Calculated properties

py-sc-fermi, on r2SCAN+rVV10's energies with HSE06's band edges predicts that cooperite (platinum(II) sulfide) (put: donor, on: anion, density: saturated, kelvin: 300, level: hse06-edges) has a log10 of the free electrons per cm³ at 300 K of 14.7, a log10 of the dissolved donor atoms per cm³ of 14.7 and a Fermi level at 300 K, below the conduction-band bottom of 0.28 eV.